orthorhombic Ni2MnLa3Si7 in Amm2
functional: DFT (PBE)
net magnetization: 0.0 Bohr magnetons per atom

Ba3V2AlO9 in Cm
functional: PBE+U
largest local spin magnetic moment μ_spin: 1.000 μB

YAlN2 in P4/mmm
functional: DFT (PBE)
harmonic mean of the directional hole effective masses: 0.176 mₑ
isotropic shear modulus μ (Hill approximation): 130.7 GPa
aggregate Young's modulus Y (VRH): 313.1 GPa
elastic stiffness c11: 353.7 GPa
elastic stiffness c12: 60.72 GPa

WGePt in Amm2
functional: WC
remark: doubtful: it includes the strain energy of another functional's geometry
E_form: 0.0 eV per atom